Simulation summary

Compound, Space group, Case, Functional, Magnetic moment [μB/atom]
B2 NiGa, Pm-3m, on the lattice of NiAl, PBEsol, 0.00